the reaction Ru(tmm)(CO)3* + O* → Ru(tmm)(CO)2* + CO2* on Ru(10-11) (tmm: trimethylenemethane) was studied in r²SCAN+rVV10//rev-vdW-DF2 (remark: this method puts whole depositions too far uphill), where its ΔEr (each adsorbed species calculated separately) equals 0.39 eV. the reaction AlF* + H* → Al* + HF* on Mo(321) was studied in rev-vdW-DF2 (remark: this method puts whole depositions too far uphill), where its ΔEr (each adsorbed species calculated separately) equals 1.93 eV. The reaction Mo(CO)6 → Mo(CO)5* + CO on amorphous SiO2 with 4.1 Si-CH3 per nm² (1.45 nm² cell) was studied in HSE06-D3(BJ)//r²SCAN+rVV10 (remark: not checked against measurements; may include the release of crowding strain; one patch of a glass that a learned potential made; the slab may have a lower form), where its reaction energy from the separated reactants to the adsorbed products equals 0.36 eV, its reaction energy including product desorption, relative to the separated reactants equals 0.58 eV and its by-product desorption energy equals 0.22 eV.